DFT results

Formula; Space group; Theory; Bulk modulus K [GPa]
Sc4Bi3Se; P-6m2, No. 187; r²SCAN+rVV10; 69